DFT results

With transition-state theory on r2SCAN+rVV10 (no better than guessing on published processes), we obtain for the initial uptake of bis(ethylcyclopentadienyl)ruthenium after the inhibitor acetic acid (100 Pa; a layer with a one-molecule gap in each cell wherever it stays, which leaves SiOCH with none) on TiN(111), with a full layer of O in the places of the next N, and H on one O in three versus methylated amorphous SiO2 (a model of SiOCH), with 2.8 Si-CH3 and 1.4 OH per nm² (precursor at 10 Pa) (remark: this method missed its lab check on sticking probabilities; first steps on ideal surfaces, not a film's selectivity; one patch of a glass that a learned potential made; the limits are for a further step that takes 1 s or no time; the slab may have a lower form; this approach missed its lab check on selectivity; uptake on SiOCH may be too high; uptake on oxidised TiN is rough) a lower limit of the base-10 logarithm of the rate of uptake on oxidised TiN relative to that on SiOCH at 150 °C of 2.2 and a log10 of the oxidized-TiN/SiOCH uptake rate ratio, upper limit, at 150 °C of 22.8.